Computed values

Tc$_{2}$MnB(131) surface [Cmcm, #63] was studied in r2SCAN meta-GGA, where its work function equals 4.53 eV.